Calculated properties

We ran r2SCAN+rVV10 with HSE06 band edges on P42/mnm MgSb2O6(101) on R-3c Al2O3(01-12) and found that its valence band offset (MgSb2O6 relative to Al2O3) is 0.324 eV and its conduction band offset (MgSb2O6 relative to Al2O3) is -4.60 eV.
We ran r2SCAN+rVV10 with HSE06 band edges on Fm-3m NaBr(110)/Pm-3m RbGeI3(110), coincidence cell 2 and found that its valence band offset (NaBr relative to RbGeI3) is -2.15 eV and its conduction band offset (NaBr relative to RbGeI3) is 2.83 eV.
We ran r2SCAN+rVV10 with HSE06 band edges on Fm-3m SrSe(100)/P3121 Te(10-10) and found that its valence band offset (SrSe relative to Te) is -0.822 eV and its conduction band offset (SrSe relative to Te) is 1.71 eV.
We ran r2SCAN+rVV10 with HSE06 band edges on Fm-3m CaO(100)/Fddd RuAl2(001) and found that its valence band offset (CaO relative to RuAl2) is -3.32 eV and its conduction band offset (CaO relative to RuAl2) is 1.40 eV.